Simulation summary

| crystal | symmetry | case | theory | remark | top zone-centre optical mode [cm^-1] |
|---|---|---|---|---|---|
| In2Ga5P6Sb | R3m | - | PET-OMAD-S (machine-learned potential) | without LO-TO splitting | 365 |
| Ga₅AlP₄As₂ | P3m1, #156 | +2% strain along [112̄0], no Poisson relaxation | HSE06 | without LO-TO splitting | 473 |
| CaRh₃Sn₂ | P6mm, #183 | - | PBEsol | without LO-TO splitting | 253 |
| Sr₂HfSe₄ | I4/mmm, #139 | - | PBEsol | without LO-TO splitting | 260 |
| cubic Ba₂BiTaO₆ | - | - | MACE-MPA-0 (machine-learned potential) | without LO-TO splitting | 759 |
| LaAuGa₆ | P4/mmm, #123 | +1% (100) biaxial strain | PBEsol | without LO-TO splitting | 251 |
| Hg3Sn2Se2Te3 | R3m | - | PBEsol | without LO-TO splitting | 149 |
| CrPt2 | Immm | - | PET-OMat-S (machine-learned potential) | not the ground state; without LO-TO splitting | 206 |
| MgHgS₂ | Cm, #8 | - | PET-MAD-S 1.6 (machine-learned potential) | without LO-TO splitting | 352 |
| Be₃Zn₃SeTe₅ | P3m1, #156 | - | PBEsol | without LO-TO splitting | 511 |
| AlZn3 | R-3m | +3% biaxial strain in the (0001) plane, other dimensions held | r2SCAN | without LO-TO splitting | 249 |
| HfGeSi₂O₈ | Immm, #71 | - | r2SCAN | without LO-TO splitting | 938 |